First-principles data

| Crystal | System | Theory | Remark | Result |
|---|---|---|---|---|
| reaction MoHCp(CO)* → MoH(CO)* + (Cp)* on Mo(110) | - | rev-vdW-DF2 | this method puts whole depositions too far uphill | ΔE_rxn (species adsorbed separately) 0.27 eV |
| an O vacancy near the interface of amorphous SiO2 on amorphous InGaZnO4 (model 2) | 1.2 Å into the amorphous InGaZnO4 from interface 1, at a site bonded to 1 In + 2 Zn | HISS | one site in one model; the glass itself may hold the carrier; the defect moves or rebonds away from this site; a nearby site is lower; not converged with the cell's size; a lower structure may be missing; the same calculation in HSE06 missed its lab check | ε(+2/0) − E_VBM, a-InGaZnO₄ 3.53 eV |
| amorphous In-Ga-Zn oxide (In:Ga:Zn = 5:1:3) | O atom (bonded to 2 In and 2 Zn; 3.31 Å from the defect) at an O vacancy (charge 0; the missing O was bonded to 2 In, 1 Ga and 1 Zn; nearest metals Ga at 1.8 Å, In at 2.1 Å, In at 2.1 Å, Zn at 2.5 Å and Ga at 3.5 Å) | r²SCAN | such values missed their lab check; a learned potential made the glass | C_Q (e²qQ/h) of ¹⁷O 3.92 MHz; asymmetry ηQ of the quadrupole coupling tensor 0.41 |
| perovskite PbTiO3 | (001) film at +1% biaxial strain, space group Amm2, pseudocubic axes a ≤ b | PBEsol | the same calculation in PBEsol on the r2SCAN+rVV10 structure missed its lab check | ε∞ along a 7.21; ε∞ (E ∥ b) 7.21; c-axis electronic dielectric constant 7.62 |